1. t-ZrO2, zirconium-site aluminum: r2SCAN with HSE06 band edges full width at half maximum of the emission band at 300 K for electron capture at charge 0 0.82 eV
2. ordered MgTe0.5Se0.5 (No. 122), hydrogen interstitial defect, optimal growth conditions for forming the defect: r2SCAN+rVV10 with HSE06 band edges formation energy E_f of the defect with charge +1 for a Fermi level at the top of the valence band 0.59 eV, formation energy E_f of the defect with charge -1 for a Fermi level at the top of the valence band 3.60 eV
3. HoCoGa (Pnma), (100) surface, ending in Ho over Co: DFT-r2SCAN azimuthally averaged tensile surface stress 1.3 N/m
4. ordered InAs0.5P0.5 (No. 115), arsenic-on-phosphorus antisite, optimal growth conditions for forming the defect: r2SCAN+rVV10 with HSE06 band edges formation energy E_f of the defect with charge 0 for a Fermi level at the top of the valence band -0.04 eV
5. CdIn4As4Se (No. 160), missing arsenic atom, on the 3a site, fractional coordinates 0, 0, 0.05: r2SCAN+rVV10 with HSE06 band edges (remark: further charges may be stable) ε(3+/+) − E_v 0.01 eV, E_c − ε(3+/+) 0.42 eV, ε(+/0) − E_v 0.43 eV, E_c − ε(+/0) 0.01 eV
6. ordered Hf0.5Zr0.5O2 (No. 7), hafnium-site tungsten, atomically ordered alloy: DFT-HSE06 (remark: some electrons of W_Hf(-3) may be the host's own) ε(-/3-) − E_v 5.02 eV, E_c − ε(-/3-) 0.57 eV
7. RuB2 (No. 59), neutral missing boron atom, boron chemical potential at its upper limit: DFT-r2SCAN formation enthalpy 0.9 eV
8. InGaZnO4 (No. 10), missing gallium atom neighboring zinc-site magnesium, atomically ordered alloy: DFT-HSE06 metastable ε(-/2-) − E_v 1.47 eV, metastable E_c − ε(-/2-) 1.51 eV, metastable ε(2-/3-) − E_v 1.64 eV, metastable E_c − ε(2-/3-) 1.34 eV